Calculated properties

1. ZnAl3 (P-6m2): PBEsol K_0 79 GPa
2. NS2 (Im-3): LDA lowest zone-center optical phonon frequency (negative if imaginary) -28.05 cm^-1
3. Mg₅Sc₃ (I4/mmm): r²SCAN cell volume per atom 22.9 Å^3/atom
4. Mo₈Pd (I4/mmm), on the lattice of Nb8Pd: r²SCAN near-Fermi-level density of states (DOS, window half-width ≈ 0.2 eV) 0.972 states/eV per atom
5. Ga2NP (P3m1), +1.2% biaxial strain in the (10-10) plane: PBEsol (remark: doubtful: the average over energy may be far from the value at the Fermi level itself, and can even change the other way) near-Fermi-level density of states (DOS, window half-width ≈ 0.2 eV) 0.088 states/eV per atom
6. L12 AlPt₃: vdW-DF-cx cell volume per atom 14.7 Å^3/atom
7. ScNi2Al (P63/mmc): MS-B86bl cell volume per atom 14.6 Å^3/atom
8. SrCaRuH₆ (F-43m): r²SCAN relative permittivity ε_r (electronic contribution, averaged over directions) 4.157, directionally averaged long-wavelength refractive index 2.039, extraordinary minus ordinary refractive index 0.000
9. ZnHfS₂O (Cc): MACE-MPA-0 (machine-learned potential) Debye temperature from elastic constants 309.0 K
10. In2ZnGeN4 (Pm), on the lattice of In2ZnSnN4: HISS calculated E_gap 1.63 eV
11. ScZrCoZn (P4mm), +3% shear strain between [001] and [100]: LDA near-Fermi-level density of states (DOS, window half-width ≈ 0.2 eV) 0.989 states/eV per atom, avg. Fermi velocity v_F 2.552 10⁵ m/s, maximum site-projected spin moment 0.000 Bohr magnetons
12. Li₂PbF₆ (P-31m): vdW-DF2 cell volume per atom 12.0 Å^3/atom
13. AuZnGe (F-43m): r²SCAN near-Fermi-level density of states (DOS, window half-width ≈ 0.2 eV) 0.278 states/eV per atom, avg. Fermi velocity v_F 11.00 10⁵ m/s, isotropically averaged Drude plasma energy 7.056 eV, direction-averaged ρλ 11.61 10⁻¹⁶ Ω m²
14. Ba₂Tl₂O₅ (Ima2), +2.4% biaxial strain in the (001) plane: PBEsol calculated E_gap 0.00 eV
15. ordered W₀.₁₂₅Mo₀.₈₇₅ (I4/mmm): MS2 calculated E_gap 0.00 eV
16. ordered Ba₀.₅Ca₀.₅F₂ (Cmc2₁): r²SCAN (remark: without LO-TO splitting) highest-frequency Γ mode without LO–TO splitting 437 cm^-1
17. Al₃P₂As (Imm2): r²SCAN reciprocal of the direction-averaged inverse hole effective mass 0.368 m₀
18. ScBiO3 (Cc), +1.5% biaxial strain in the (001) plane: PBEsol strain-induced change in total energy 2.830 meV per atom, mean in-plane normal stress in the tension-positive convention 2.197 GPa
19. Cs₃RbNa₂Sb₂ (P3m1): PBEsol (remark: without LO-TO splitting) highest-frequency Γ mode without LO–TO splitting 135 cm^-1
20. Sr₂SnO₂Se₂ (C2/m): r²SCAN calculated density 5.329 g/cm^3, average nearest-neighbor distance ⟨d_NN⟩ 2.343 Å, unit-cell edge length a 12.19 Å, unit-cell edge length b 3.949 Å, cell length c 7.312 Å, ∠(a, c) of the conventional cell 121.1 °
21. K₂TaBiO₆ (Fm-3m): r2SCAN+rVV10 ΔH_f -2.14 eV per atom
22. Pt₂CuAl (P4/mmm): PBEsol ΔH_f -0.71 eV per atom
23. ordered Hf₀.₅Ti₀.₅Au (P4mm): PET-MAD-S 1.6 (machine-learned potential) G_Hill 59.15 GPa, VRH Young's modulus 154.7 GPa, elastic stiffness c11 172.0 GPa, elastic stiffness c12 121.1 GPa, elastic stiffness c13 108.9 GPa, elastic stiffness c33 185.7 GPa
24. PbSiS2Se2 (C2): PBEsol K_0 15 GPa